Simulation summary

stannite Cu2HgGeS4, shear strain of +3.38% between the [001] and [110] directions by AM05 -> computed smallest direct gap 0.155 eV; vs experiment: unstrained Cu2HgGeS4 (high-temperature orthorhombic, Pmn21): band gap 1.6 eV
BaIr2Sb2 (space group I4/mmm, #139) by PET-OMat-S (machine-learned potential) (remark: without LO-TO splitting) -> top optical phonon 198 cm-1
Rb2PdS2 (space group Immm, #71), uniaxial strain ε = -0.5% along [100] by PBE0+SOC -> computed band gap 2.97 eV
Sc2GaSi2 (space group P4/mbm, #127) by r2SCAN+SOC -> density of states within about 0.2 eV of the Fermi level 0.314 states/eV per atom
Ga2Sc3N5 (space group R3m) by r²SCAN -> static permittivity 11.9
TiRhAl6 (space group P4/mmm) by HISS (remark: without LO-TO splitting) -> top optical phonon 378 cm-1
BiAlO2S (space group P4mm) by r2SCAN+D3(BJ) -> volume 15.1 Å³/atom
MgGa2HfO6 (space group R3, #146) by DD-r2SCANH -> computed smallest direct gap 6.727 eV
vanadium disulfide (space group R-3m, #166), +1.6% biaxial strain parallel to (0001), zero out-of-plane strain by TM -> computed band gap 0.00 eV
Zr4InSiN2 (space group P-6m2, #187) by vdW-DF3-opt2 -> density of states within about 0.2 eV of the Fermi level 0.416 states/eV per atom
BaHfSb2O8 (space group C2/m, #12), lattice fixed to that of BaHfAs2O8 by GW (G₀W₀@r2SCAN) -> computed smallest direct gap 4.703 eV
lead indium tantalate (space group P4/mmm, #123) by GGA-PBEsol (remark: doubtful) -> hole mass (harmonic mean over directions) 0.681 m_e
Mg4Sb2O (space group I4/mmm, #139) by r²SCAN -> energy of formation -1.11 eV/atom
ordered Mg0.75Hg0.25Se (space group P-43m, #215), (111) biaxial strain, ε = +1.6% by r²SCAN -> lowest optical phonon at the zone centre (negative if imaginary) 42.43 cm⁻¹, mean lattice thermal conductivity at 300 K 3.508 W/(m K), lattice thermal conductivity across the c axis at 300 K 3.511 W/(m K), lattice thermal conductivity along the c axis at 300 K 3.502 W/(m K), mean lattice thermal conductivity at 300 K with a single isotope of each element 3.605 W/(m K)
ZrTiCSe (space group P-6m2, #187) by BEEF-vdW -> density of states within about 0.2 eV of the Fermi level 0.268 states/eV per atom
TaRh2 (space group Cmcm), on the lattice of TaPt2 by r2SCAN+SOC -> computed band gap 0.00 eV